Relaxed structures from a DFT study of Co on Al's site in Ga3AlAs4 (P-43m)

They can include metastable forms and reference structures, such as a clean host or a free molecule. Learned potentials proposed many of the starting structures, and made any amorphous part.

A periodic cell (Al5As24CoGa18, atomic moments summing to 1.8 μB), relaxed in r2SCAN with forces of up to 0.18 eV/Å left:
48
Lattice="-5.6712 -5.6712 5.6712 -5.6712 5.6712 5.6712 -5.6712 0 -11.3425" pbc="T T T"
As -7.125 1.433 -7.075
Ga -8.532 -2.895 -5.682
Al -5.699 -0.001 -5.672
Ga -8.529 2.9 -5.671
As -9.969 -4.374 -4.284
As -7.12 -1.441 -4.268
As -9.929 1.445 -4.266
As -4.269 1.422 -4.264
Ga -11.348 -2.89 -2.859
Ga -14.149 -0.01 -2.863
Ga -8.513 0.007 -2.851
Ga -2.856 0.004 -2.856
Ga -11.33 2.896 -2.866
Ga -5.678 -2.831 -2.841
As -12.744 1.432 -1.455
As -7.077 -4.247 -1.41
As -9.926 -1.435 -1.446
As -4.27 -1.401 -1.427
As -15.63 -1.288 -1.378
As -7.089 1.413 -1.419
As -9.921 4.271 -1.408
Ga -8.511 -2.831 -0.003
Al -11.334 0.003 -0.021
Al -5.683 -0.001 0.021
Ga -8.505 2.835 -0.003
As -12.746 -1.401 1.423
As -7.092 -1.439 1.446
As -1.39 -1.286 1.383
As -9.922 1.415 1.416
As -4.277 1.432 1.449
As -7.091 4.273 1.407
Ga -11.337 -2.828 2.837
Ga -8.503 0.008 2.849
Ga -5.667 -2.891 2.858
Ga -14.158 0.003 2.853
Ga -2.866 0 2.858
Ga -5.679 2.898 2.86
As -7.057 -4.373 4.291
As -9.897 -1.437 4.267
As -4.272 -1.442 4.269
As -7.082 1.446 4.262
Co -5.674 -5.668 5.672
Ga -8.487 -2.893 5.676
Al -11.317 0.004 5.669
Al -5.673 0.009 5.671
Ga -8.482 2.9 5.663
As -7.071 -1.444 7.07
As -9.889 1.434 7.078

A periodic cell (Al5As24CoGa18, atomic moments summing to 3.2 μB), relaxed in r2SCAN with forces of up to 0.15 eV/Å left:
48
Lattice="-5.6712 -5.6712 5.6712 -5.6712 5.6712 5.6712 -5.6712 0 -11.3425" pbc="T T T"
Ga -8.483 -0.005 -8.529
As -7.087 1.422 -7.088
Ga -8.52 -2.84 -5.676
Al -5.672 0.004 -5.665
Ga -8.518 2.843 -5.675
As -9.978 -4.282 -4.307
As -7.098 -1.416 -4.257
As -9.925 1.416 -4.255
Ga -11.341 -2.843 -2.849
Ga -5.673 -2.825 -2.839
Ga -8.501 0.008 -2.833
Ga -2.82 0 -2.819
Ga -11.342 2.844 -2.848
As -7.099 -4.247 -1.432
As -9.922 -1.416 -1.426
As -4.259 -1.411 -1.411
As -12.766 1.423 -1.425
As -7.084 1.425 -1.413
As -9.93 4.262 -1.417
Ga -8.508 -2.829 -0.002
Al -11.344 0.004 -0.012
Al -5.673 0.005 0.011
Co -0.006 0.002 0.004
Ga -8.507 2.847 -0.002
As -9.916 -4.247 1.429
As -12.757 -1.412 1.409
As -7.091 -1.418 1.424
As -9.93 1.425 1.41
As -4.249 1.425 1.423
As -7.084 4.261 1.416
Ga -11.343 -2.826 2.835
Ga -5.673 -2.844 2.846
Ga -14.195 0 2.815
Ga -8.515 0.007 2.829
Ga -5.67 2.846 2.846
As -4.246 -1.412 4.241
As -7.036 -4.283 4.306
As -9.919 -1.416 4.254
As -7.089 1.416 4.251
As -4.321 4.286 4.319
Ga -8.495 -2.84 5.671
Al -11.345 0.004 5.662
Al -5.672 0 5.671
Ga -8.498 2.84 5.668
As -7.031 4.277 7.029
As -7.099 -1.411 7.1
As -9.929 1.42 7.087
Ga -8.533 -0.005 8.525

A periodic cell (Al5As24CoGa18, charge +2), relaxed in r2SCAN:
48
Lattice="-5.6712 -5.6712 5.6712 -5.6712 5.6712 5.6712 -5.6712 0 -11.3425" pbc="T T T"
Ga -8.493 0.049 -8.509
As -7.103 1.444 -7.067
Ga -8.505 -2.834 -5.723
Al -5.683 0.001 -5.648
Ga -8.526 2.869 -5.623
As -10.024 -4.347 -4.358
As -7.113 -1.439 -4.258
As -9.913 1.411 -4.252
As -12.773 -1.403 -4.238
As -4.236 1.411 -4.232
Ga -11.28 2.868 -2.864
Ga -11.387 -2.842 -2.843
Ga -8.488 -0.01 -2.821
Ga -2.839 -0.044 -2.822
Ga -5.661 2.822 -2.825
As -12.751 1.446 -1.452
As -9.912 -1.448 -1.44
As -4.286 -1.412 -1.414
As -7.081 1.413 -1.407
As -9.928 4.275 -1.407
As -15.695 -1.295 -1.307
Ga -8.507 -2.861 -0.006
Al -11.334 -0.001 -0.037
Al -5.683 0.001 0.036
Ga -8.508 2.826 -0.005
As -1.338 -1.31 1.319
As -7.1 -1.452 1.434
As -12.73 -1.412 1.413
As -9.927 1.411 1.405
As -7.089 4.275 1.405
As -4.266 1.45 1.453
Ga -5.629 -2.839 2.839
Ga -14.176 -0.045 2.818
Ga -8.523 -0.015 2.816
Ga -11.351 2.821 2.818
Ga -5.735 2.87 2.86
As -4.244 -1.406 4.239
As -12.777 1.41 4.224
As -7.102 1.411 4.25
As -9.899 -1.441 4.253
As -6.99 -4.349 4.356
Al -11.332 -0.003 5.644
Ga -8.491 2.865 5.62
Co -5.68 -5.657 5.68
Ga -8.504 -2.838 5.718
Al -5.673 0.013 5.671
As -9.919 1.441 7.07
Ga -8.523 0.051 8.505

A periodic cell (Al5As24CoGa18, charge +2, atomic moments summing to 1.7 μB), relaxed in r2SCAN with forces of up to 0.21 eV/Å left:
48
Lattice="-5.6712 -5.6712 5.6712 -5.6712 5.6712 5.6712 -5.6712 0 -11.3425" pbc="T T T"
As -7.103 1.435 -7.086
Ga -8.512 -2.862 -5.714
Al -5.684 -0.005 -5.657
Ga -8.502 2.856 -5.66
As -9.999 -4.352 -4.358
As -7.117 -1.437 -4.264
As -9.924 1.434 -4.274
As -4.244 1.415 -4.235
Ga -11.373 -2.881 -2.881
Ga -14.145 0.011 -2.85
Ga -11.297 2.881 -2.877
Ga -5.682 -2.84 -2.844
Ga -8.512 -0.002 -2.847
Ga -2.843 -0.024 -2.813
As -9.922 -1.452 -1.457
As -12.739 1.457 -1.466
As -7.104 -4.253 -1.44
As -4.282 -1.405 -1.405
As -7.088 1.413 -1.418
As -9.922 4.283 -1.418
As -15.621 -1.263 -1.349
Ga -8.513 -2.849 -0.002
Al -11.323 0.004 -0.039
Al -5.695 -0.002 0.039
Ga -8.5 2.826 -0.003
As -12.734 -1.403 1.401
As -1.398 -1.258 1.356
As -9.919 1.417 1.414
As -7.088 4.289 1.42
As -7.099 -1.457 1.454
As -4.28 1.456 1.459
Ga -11.335 -2.837 2.838
Ga -14.172 -0.027 2.811
Ga -8.505 -0.001 2.844
Ga -2.869 0.017 2.848
Ga -5.643 -2.88 2.879
Ga -5.71 2.879 2.871
As -9.902 -1.431 4.264
As -4.259 -1.413 4.259
As -7.087 1.434 4.27
As -7.029 -4.347 4.367
Ga -8.51 2.857 5.647
Ga -8.506 -2.858 5.709
Al -11.332 0.004 5.655
Al -5.672 0.005 5.671
Co -5.674 5.625 5.668
As -7.086 -1.411 7.082
As -9.907 1.437 7.091

A periodic cell (Al5As24CoGa18, charge +2, atomic moments summing to 3.2 μB), relaxed in r2SCAN with forces of up to 0.15 eV/Å left:
48
Lattice="-5.6712 -5.6712 5.6712 -5.6712 5.6712 5.6712 -5.6712 0 -11.3425" pbc="T T T"
As -7.036 -1.279 -9.966
As -7.125 1.441 -7.074
Ga -8.518 -2.885 -5.696
Al -5.703 -0.001 -5.661
Ga -8.52 2.88 -5.643
As -9.98 -4.358 -4.293
As -7.117 -1.444 -4.263
As -9.932 1.435 -4.267
As -4.271 1.419 -4.255
Ga -11.359 -2.885 -2.854
Ga -14.138 -0.002 -2.873
Ga -8.513 0 -2.851
Ga -2.864 0.001 -2.852
Ga -5.676 -2.835 -2.842
Ga -11.296 2.873 -2.845
As -12.738 1.435 -1.451
As -7.079 -4.246 -1.42
As -9.918 -1.441 -1.447
As -4.272 -1.391 -1.417
As -7.095 1.417 -1.425
As -9.92 4.29 -1.406
Ga -8.515 -2.852 -0.002
Al -11.313 -0.002 -0.018
Al -5.704 -0.007 0.022
Ga -8.498 2.835 -0.001
As -12.74 -1.392 1.415
As -7.105 -1.446 1.443
As -9.911 1.423 1.421
As -4.283 1.441 1.445
As -7.088 4.297 1.407
Ga -11.342 -2.833 2.834
Ga -14.151 -0.004 2.847
Ga -8.505 0 2.848
Ga -5.71 2.876 2.842
Ga -5.659 -2.883 2.852
Ga -2.876 0.01 2.864
As -7.044 -4.356 4.305
As -9.903 -1.437 4.261
As -4.269 -1.443 4.263
As -7.078 1.436 4.266
Ga -8.491 2.879 5.635
Ga -8.504 -2.883 5.681
Al -11.314 0.01 5.656
Al -5.67 0.002 5.67
Co -5.676 5.664 5.67
As -7.076 -1.443 7.073
As -9.889 1.442 7.082
As -9.982 -1.279 9.981

A periodic cell (Al5As24CoGa18, charge -2, atomic moments summing to 1.8 μB), relaxed in r2SCAN with forces of up to 0.17 eV/Å left:
48
Lattice="-5.6712 -5.6712 5.6712 -5.6712 5.6712 5.6712 -5.6712 0 -11.3425" pbc="T T T"
As -7.083 1.418 -7.105
Al -5.676 0.011 -5.676
Ga -8.518 2.86 -5.724
Ga -8.566 -2.879 -5.628
As -10.032 -4.36 -4.36
As -7.101 -1.409 -4.261
As -9.936 1.451 -4.259
Ga -11.296 -2.881 -2.893
Ga -11.399 2.874 -2.851
Ga -5.675 -2.811 -2.828
Ga -8.519 0.022 -2.847
Ga -2.788 0.056 -2.796
As -7.096 -4.244 -1.423
As -15.607 -1.35 -1.401
As -9.934 -1.406 -1.425
As -4.243 -1.403 -1.417
As -12.778 1.423 -1.419
As -7.087 1.428 -1.416
As -9.928 4.267 -1.424
Ga -8.509 -2.813 -0.001
Al -11.358 0.011 -0.007
Al -5.659 0.009 0.007
Ga -8.508 2.859 -0.001
As -9.921 -4.245 1.422
As -12.773 -1.404 1.416
As -7.083 -1.408 1.426
As -1.403 -1.345 1.393
As -9.929 1.429 1.417
As -4.237 1.421 1.416
As -7.088 4.266 1.424
Ga -11.342 -2.811 2.827
Ga -8.499 0.021 2.846
Ga -2.84 -0.043 2.841
Ga -14.228 0.056 2.793
Ga -5.618 2.87 2.846
Ga -5.718 -2.882 2.89
As -9.917 -1.408 4.261
As -4.275 -1.424 4.272
As -7.08 1.45 4.257
As -6.983 -4.36 4.358
Ga -8.45 -2.879 5.623
Al -11.342 0.013 5.676
Al -5.673 0.006 5.671
Ga -8.496 2.863 5.72
Co -5.668 5.538 5.665
As -7.07 -1.426 7.069
As -9.93 1.42 7.103
Ga -8.503 -0.041 8.497

A periodic cell (Al5As24CoGa18, charge -4), relaxed in r2SCAN:
48
Lattice="-5.6712 -5.6712 5.6712 -5.6712 5.6712 5.6712 -5.6712 0 -11.3425" pbc="T T T"
Ga -8.446 -0.1 -8.563
As -9.923 -1.437 -7.074
As -7.079 1.403 -7.123
As -10.053 4.387 -6.947
Ga -8.547 2.868 -5.765
Al -11.335 -0.024 -5.664
Al -5.661 0.035 -5.688
Ga -8.572 -2.887 -5.587
As -10.047 -4.401 -4.377
As -12.616 4.387 -4.39
As -12.745 -1.44 -4.256
As -9.935 1.447 -4.255
As -7.076 -1.375 -4.248
Ga -11.265 -2.892 -2.899
Ga -11.443 2.874 -2.866
Ga -5.669 -2.782 -2.801
Ga -14.221 -0.098 -2.77
Ga -8.512 0.042 -2.838
Ga -2.765 0.072 -2.782
As -7.089 -4.215 -1.385
As -9.937 -1.368 -1.408
As -4.216 -1.404 -1.397
As -12.794 1.411 -1.396
As -7.065 1.449 -1.418
As -9.927 4.26 -1.425
Ga -8.501 -2.755 0.011
Co -17 -0.001 0.007
Al -11.369 0.028 0.013
Al -5.635 0.026 0.002
Ga -8.501 2.868 0.007
As -9.908 -4.221 1.406
As -12.784 -1.402 1.411
As -7.064 -1.366 1.428
As -9.936 1.448 1.433
As -4.203 1.407 1.408
As -7.07 4.256 1.439
Ga -11.332 -2.784 2.813
Ga -14.226 0.078 2.797
Ga -5.734 -2.893 2.914
Ga -8.491 0.043 2.856
Ga -5.556 2.867 2.879
As -9.925 -1.379 4.264
As -7.068 1.448 4.273
As -6.944 -4.407 4.393
Ga -8.423 -2.89 5.597
Al -11.341 0.034 5.704
Ga -8.458 2.866 5.778
As -9.922 1.403 7.137

A periodic cell (Al5As24CoGa18, charge -3, atomic moments summing to 1.2 μB), relaxed in r2SCAN with forces of up to 0.15 eV/Å left:
48
Lattice="-5.6712 -5.6712 5.6712 -5.6712 5.6712 5.6712 -5.6712 0 -11.3425" pbc="T T T"
Ga -8.471 -0.08 -8.535
As -9.924 -1.444 -7.068
As -7.068 1.392 -7.121
Ga -8.53 2.837 -5.755
Al -11.337 -0.023 -5.669
Al -5.659 0.003 -5.692
Ga -8.573 -2.902 -5.595
As -10.049 -4.41 -4.385
As -12.74 -1.446 -4.263
As -7.087 -1.397 -4.257
As -9.935 1.438 -4.256
As -12.664 4.33 -4.314
Ga -11.282 -2.915 -2.913
Ga -5.667 -2.792 -2.813
Ga -14.196 -0.08 -2.794
Ga -8.524 0.015 -2.843
Ga -2.798 0.053 -2.803
Ga -11.434 2.839 -2.844
As -7.095 -4.232 -1.414
As -9.951 -1.408 -1.421
As -4.22 -1.408 -1.393
As -12.792 1.396 -1.381
As -7.083 1.433 -1.426
As -9.925 4.243 -1.44
As -15.657 -1.329 -1.313
Ga -8.508 -2.791 -0.003
Al -11.363 0.004 0.014
Al -5.645 0.037 -0.003
Ga -8.502 2.864 0.001
As -9.925 -4.237 1.408
As -12.786 -1.424 1.406
As -7.081 -1.365 1.393
As -9.931 1.44 1.426
As -4.213 1.428 1.418
As -7.074 4.259 1.443
Ga -11.346 -2.799 2.821
Ga -8.496 0.027 2.84
Ga -14.23 0.056 2.784
Ga -5.723 -2.85 2.866
Ga -5.586 2.87 2.881
As -7.023 -4.3 4.306
As -9.943 -1.368 4.253
As -7.075 1.435 4.263
Ga -8.467 -2.85 5.606
Co -5.752 5.634 5.596
Al -11.348 0.035 5.692
Ga -8.46 2.854 5.757
As -9.922 1.413 7.129

A periodic cell (Al5As24CoGa18, charge -1, atomic moments summing to 2.6 μB), relaxed in r2SCAN with forces of up to 0.13 eV/Å left:
48
Lattice="-5.6712 -5.6712 5.6712 -5.6712 5.6712 5.6712 -5.6712 0 -11.3425" pbc="T T T"
As -7.09 1.42 -7.096
Ga -8.533 -2.853 -5.656
Al -5.675 0.004 -5.677
Ga -8.528 2.851 -5.702
As -9.974 -4.301 -4.301
As -7.094 -1.414 -4.258
As -9.927 1.425 -4.256
Ga -11.326 -2.855 -2.861
Ga -11.37 2.851 -2.855
Ga -5.672 -2.823 -2.832
Ga -8.509 0.009 -2.839
Ga -2.816 0.024 -2.818
As -7.091 -4.25 -1.42
As -9.929 -1.413 -1.422
As -4.247 -1.414 -1.414
As -12.77 1.421 -1.421
As -7.085 1.423 -1.416
As -9.928 4.258 -1.426
Ga -8.508 -2.825 -0.002
Al -11.354 0.004 -0.006
Al -5.663 0.005 0.005
Co -0.003 0.003 0.001
Ga -8.508 2.849 -0.002
As -9.924 -4.25 1.416
As -12.769 -1.415 1.413
As -7.086 -1.414 1.421
As -1.372 -1.371 1.37
As -9.93 1.423 1.413
As -4.246 1.422 1.419
As -7.087 4.257 1.424
Ga -11.343 -2.823 2.829
Ga -14.199 0.024 2.814
Ga -8.506 0.009 2.835
Ga -2.818 -0.025 2.816
Ga -5.689 -2.856 2.858
Ga -5.645 2.852 2.853
As -7.042 -4.301 4.3
As -9.922 -1.412 4.255
As -4.255 -1.417 4.252
As -7.087 1.424 4.254
As -4.304 4.304 4.303
Ga -8.483 -2.853 5.651
Al -11.342 0.005 5.676
Al -5.673 -0.001 5.671
Ga -8.488 2.85 5.697
As -7.091 -1.417 7.089
As -9.925 1.42 7.094
Ga -8.528 -0.024 8.523

A periodic cell (Al5As24CoGa18, charge +1, atomic moments summing to 1.1 μB), relaxed in r2SCAN with forces of up to 0.23 eV/Å left:
48
Lattice="-5.6712 -5.6712 5.6712 -5.6712 5.6712 5.6712 -5.6712 0 -11.3425" pbc="T T T"
Ga -8.519 0.028 -8.481
As -7.102 1.441 -7.07
Ga -8.516 -2.856 -5.712
Al -11.341 0.022 -5.668
Al -5.679 0.007 -5.653
Ga -8.513 2.884 -5.656
As -10.002 -4.348 -4.35
As -12.749 -1.407 -4.256
As -7.12 -1.43 -4.267
As -9.919 1.445 -4.263
Ga -11.37 -2.87 -2.865
Ga -11.311 2.893 -2.872
Ga -5.681 -2.828 -2.847
Ga -8.501 0.012 -2.835
Ga -2.838 -0.028 -2.816
As -12.748 1.448 -1.463
As -7.102 -4.248 -1.438
As -9.922 -1.438 -1.449
As -4.282 -1.407 -1.41
As -7.079 1.42 -1.407
As -9.925 4.277 -1.411
As -15.619 -1.275 -1.348
Ga -8.506 -2.833 -0.001
Al -11.332 0.015 -0.035
Al -5.679 0.008 0.041
Ga -8.501 2.843 0
As -9.908 -4.246 1.439
As -12.728 -1.406 1.41
As -1.394 -1.27 1.365
As -9.923 1.424 1.411
As -7.08 4.28 1.418
As -7.09 -1.444 1.456
As -4.266 1.448 1.462
Ga -11.328 -2.826 2.848
Ga -14.172 -0.031 2.818
Ga -8.507 0.014 2.839
Ga -5.639 -2.871 2.869
Ga -5.689 2.894 2.872
As -9.892 -1.425 4.268
As -4.259 -1.408 4.26
As -7.085 1.448 4.266
As -7.021 -4.343 4.364
Ga -8.497 -2.852 5.711
Al -11.329 0.011 5.657
Ga -8.49 2.888 5.656
Co -5.672 5.644 5.673
As -9.903 1.44 7.081
Ga -8.489 0.016 8.486

A periodic cell (Al5As24CoGa18, charge +1, atomic moments summing to 2.5 μB), relaxed in r2SCAN with forces of up to 0.14 eV/Å left:
48
Lattice="-5.6712 -5.6712 5.6712 -5.6712 5.6712 5.6712 -5.6712 0 -11.3425" pbc="T T T"
As -7.04 -1.269 -9.939
As -7.127 1.442 -7.077
Ga -8.529 -2.889 -5.693
Al -5.708 -0.003 -5.668
Ga -8.529 2.889 -5.657
As -9.978 -4.372 -4.275
As -7.118 -1.45 -4.258
As -9.932 1.436 -4.269
As -4.272 1.42 -4.266
Ga -11.357 -2.88 -2.856
Ga -14.136 0.005 -2.863
Ga -8.514 -0.002 -2.853
Ga -2.862 0.006 -2.86
Ga -11.308 2.879 -2.854
As -12.739 1.436 -1.451
As -7.075 -4.248 -1.409
As -9.923 -1.441 -1.447
As -4.267 -1.393 -1.42
As -7.091 1.409 -1.425
As -9.919 4.283 -1.405
Ga -8.512 -2.838 -0.002
Al -11.323 0.004 -0.021
Al -5.692 -0.003 0.022
Ga -8.501 2.823 -0.003
As -12.748 -1.391 1.416
As -7.098 -1.444 1.444
As -9.916 1.414 1.421
As -4.28 1.437 1.443
As -7.092 4.287 1.406
Ga -11.344 -2.835 2.829
Ga -11.342 2.832 2.837
Ga -5.699 2.88 2.849
Ga -5.661 -2.879 2.855
Ga -14.152 0.003 2.857
Ga -8.502 -0.001 2.852
Ga -2.88 0.014 2.857
As -7.048 -4.369 4.285
As -9.902 -1.443 4.26
As -4.268 -1.438 4.266
As -7.08 1.437 4.266
Ga -8.483 2.89 5.647
Ga -8.49 -2.886 5.682
Al -11.309 0.006 5.666
Al -5.673 0 5.671
Co -5.673 5.663 5.67
As -7.078 -1.439 7.073
As -9.886 1.445 7.084
As -9.977 -1.271 9.947

A periodic cell (Al5As24CoGa18, charge +1, atomic moments summing to 3.9 μB), relaxed in r2SCAN with forces of up to 0.14 eV/Å left:
48
Lattice="-5.6712 -5.6712 5.6712 -5.6712 5.6712 5.6712 -5.6712 0 -11.3425" pbc="T T T"
As -7.027 -1.357 -9.977
As -9.912 -1.411 -7.097
As -7.089 1.43 -7.086
Ga -8.518 -2.84 -5.675
Al -5.68 0.001 -5.659
Ga -8.518 2.839 -5.668
As -9.978 -4.291 -4.307
As -9.926 1.411 -4.26
As -7.095 -1.422 -4.247
Ga -11.355 -2.845 -2.857
Ga -5.67 -2.833 -2.834
Ga -8.506 -0.001 -2.833
Ga -2.832 0.003 -2.823
Ga -11.321 2.833 -2.841
As -7.094 -4.248 -1.428
As -9.923 -1.43 -1.431
As -4.253 -1.406 -1.403
As -12.762 1.433 -1.424
As -7.086 1.421 -1.417
As -9.929 4.275 -1.419
Ga -8.51 -2.839 -0.001
Al -11.334 0.002 -0.017
Al -5.683 -0.002 0.016
Ga -8.505 2.835 -0.003
As -9.921 -4.249 1.426
As -12.759 -1.404 1.402
As -7.096 -1.432 1.43
As -9.924 1.423 1.414
As -4.256 1.433 1.421
As -7.087 4.276 1.416
Ga -11.349 -2.832 2.828
Ga -14.184 0.003 2.818
Ga -8.512 -0.001 2.832
Ga -2.827 0.013 2.826
Ga -5.689 2.838 2.837
Ga -5.66 -2.845 2.855
As -9.922 -1.423 4.247
As -7.037 -4.295 4.309
As -7.085 1.411 4.254
Ga -8.499 -2.842 5.67
Al -11.336 0.003 5.658
Al -5.671 -0.007 5.67
Ga -8.496 2.833 5.66
Co -5.675 5.661 5.675
As -7.105 -1.409 7.094
As -9.926 1.43 7.086
Ga -8.515 0.014 8.511
As -9.994 -1.348 9.983

A periodic cell (Al11As48CoGa36, atomic moments summing to 1.9 μB), relaxed in r2SCAN:
96
Lattice="5.6712 11.3425 5.6712 5.6712 5.6712 -11.3425 -5.6712 11.3425 -5.6712" pbc="T T T"
As 1.358 18.371 -15.648
Ga 0 14.196 -14.197
As 1.424 15.595 -12.766
Al -0.009 11.344 -11.334
Ga 2.839 14.175 -11.343
Al 0.01 17.004 -11.342
Ga 2.842 19.855 -11.345
As 4.256 9.921 -9.923
As 1.417 12.755 -9.926
As -1.419 15.591 -9.924
As 4.255 15.598 -9.927
As 1.419 18.434 -9.93
As 4.251 21.28 -9.926
Ga 2.876 5.686 -8.546
Ga 5.699 8.493 -8.529
Ga -2.876 11.348 -8.468
Ga 2.84 11.339 -8.504
Ga -0.007 14.167 -8.501
Ga 5.678 14.178 -8.507
Ga 2.837 17.015 -8.505
Ga 5.674 19.86 -8.509
Ga 2.834 22.695 -8.51
As 4.275 7.086 -7.091
As 1.419 9.922 -7.09
As 7.088 9.923 -7.092
As -1.424 12.751 -7.068
As 4.263 12.759 -7.088
As 1.413 15.594 -7.092
As 7.095 15.603 -7.098
As 4.258 18.438 -7.091
As 1.414 21.269 -7.093
As 7.087 21.27 -7.082
As 4.254 24.107 -7.09
As 9.981 18.368 -7.027
Al 0.011 5.674 -5.68
Ga 2.841 8.499 -5.677
Al 0.001 11.332 -5.66
Al 5.679 11.339 -5.674
Ga 2.834 14.174 -5.672
Ga 8.529 14.2 -5.675
Al -0.003 17.005 -5.666
Al 5.674 17.011 -5.677
Ga 2.832 19.849 -5.67
Ga 8.534 19.842 -5.696
Ga -2.86 14.158 -5.647
As 1.418 7.086 -4.254
As 4.252 9.926 -4.257
As 1.413 12.764 -4.254
As 7.093 12.771 -4.266
As -1.424 15.59 -4.255
As 4.254 15.598 -4.259
As 9.987 15.622 -4.315
As 1.408 18.436 -4.256
As 7.095 18.437 -4.275
As -1.426 9.924 -4.249
As 4.23 21.272 -4.232
Ga -2.855 11.372 -2.855
Ga -2.835 5.671 -2.837
Ga 2.839 5.667 -2.832
Ga -0.002 8.506 -2.833
Ga 5.67 8.503 -2.838
Ga 2.838 11.346 -2.834
Ga -0.003 14.183 -2.829
Ga 5.677 14.18 -2.839
Ga -2.834 17.009 -2.835
Ga 2.835 17.022 -2.839
Ga 5.673 19.845 -2.838
Ga 0.006 19.866 -2.819
As 1.418 4.248 -1.415
As -1.412 7.08 -1.414
As 4.256 7.086 -1.409
As 1.418 9.928 -1.418
As -1.416 12.757 -1.417
As 4.255 12.769 -1.416
As 1.418 15.608 -1.421
As 7.113 15.602 -1.44
As -1.42 18.429 -1.424
As 4.255 18.433 -1.418
As 1.352 21.286 -1.355
Al 0.003 5.66 0.003
Ga 2.837 8.508 0.006
Al 0.004 11.345 0.003
Al 5.666 11.338 -0.001
Ga 2.835 14.189 0.003
Ga 8.505 14.175 0.001
Al -0.001 17.023 -0.001
Ga 2.82 19.864 -0.008
Co 0.004 22.676 0.002
As 1.417 7.083 1.414
As 4.248 9.93 1.424
As 1.418 12.767 1.415
As 7.068 12.76 1.423
As 4.265 15.595 1.417
As 1.419 18.428 1.417
Ga 2.857 11.377 2.854
Ga 5.651 14.164 2.864

A periodic cell (Al11As48CoGa36, charge -2, atomic moments summing to 1.8 μB), relaxed in r2SCAN:
96
Lattice="5.6712 11.3425 5.6712 5.6712 5.6712 -11.3425 -5.6712 11.3425 -5.6712" pbc="T T T"
As 1.413 15.603 -12.782
Ga 2.824 14.188 -11.358
Al -0.005 17.003 -11.358
Ga 2.844 19.858 -11.345
As 4.261 9.908 -9.929
As 1.415 12.761 -9.929
As -1.423 15.596 -9.923
As 4.256 15.597 -9.929
As 1.413 18.429 -9.938
As 4.252 21.282 -9.923
Ga 5.727 8.454 -8.548
Ga 2.848 11.331 -8.52
Ga -0.013 14.164 -8.499
Ga 5.691 14.187 -8.497
Ga 2.84 17.017 -8.509
Ga 0.001 19.843 -8.506
Ga 5.676 19.856 -8.509
Ga 2.833 22.691 -8.492
Ga 5.618 25.55 -8.538
As 4.26 7.082 -7.107
As 1.42 9.925 -7.095
As 7.087 9.927 -7.097
As -1.432 12.754 -7.084
As 4.262 12.759 -7.091
As 1.417 15.597 -7.092
As 7.112 15.599 -7.083
As 4.266 18.427 -7.087
As 9.929 18.423 -7.081
As 1.413 21.266 -7.082
As 7.081 21.284 -7.089
As 4.249 24.105 -7.072
Ga 2.845 8.492 -5.686
Al -0.014 11.331 -5.676
Al 5.681 11.336 -5.67
Ga 2.837 14.171 -5.67
Al 0.003 17.008 -5.662
Al 5.694 17.009 -5.671
Ga 2.843 19.841 -5.666
Ga 8.52 19.835 -5.711
Al 5.66 22.681 -5.67
Ga -2.875 14.124 -5.615
Ga 8.559 14.218 -5.611
As 1.416 7.09 -4.258
As -1.436 9.929 -4.259
As 4.252 9.926 -4.256
As -4.335 12.66 -4.337
As 1.406 12.757 -4.259
As 7.089 12.761 -4.259
As -1.424 15.598 -4.258
As 4.263 15.593 -4.26
As 10.03 15.68 -4.334
As 1.416 18.432 -4.255
As 7.115 18.423 -4.262
As 4.259 21.264 -4.253
Ga -2.871 11.391 -2.872
Ga 8.556 16.952 -2.877
Ga 5.687 19.83 -2.855
Ga 2.823 5.66 -2.822
Ga -0.012 8.516 -2.846
Ga 2.836 11.347 -2.831
Ga -0.002 14.186 -2.828
Ga 5.679 14.169 -2.828
Ga -2.817 17.023 -2.818
Ga 2.852 17.018 -2.839
Ga 0.063 19.886 -2.783
Ga 2.802 22.621 -2.789
As 1.416 4.237 -1.41
As -1.415 7.087 -1.417
As 4.253 7.088 -1.409
As 1.417 9.926 -1.415
As -1.416 12.761 -1.418
As 4.259 12.757 -1.405
As 1.422 15.61 -1.42
As 7.095 15.593 -1.415
As 4.274 18.431 -1.423
As -1.407 18.452 -1.409
As 1.349 21.343 -1.315
Ga 2.81 19.871 -0.051
Al 0 5.657 -0.001
Ga 2.847 8.516 0.022
Al 5.674 11.337 0.023
Al -0.004 11.352 -0.005
Ga 2.836 14.185 0.005
Ga 8.488 14.158 0.016
Al 0.007 17.031 0.005
Al 5.678 17.008 -0.013
As 1.417 7.083 1.417
As 4.263 9.928 1.442
As 7.084 12.749 1.444
As 1.406 12.763 1.404
As 4.259 15.611 1.409
As 1.415 18.456 1.414
Ga 2.824 17.022 2.822
Ga 2.85 11.38 2.85
Ga 5.633 14.159 2.853
Co 5.613 11.398 5.597
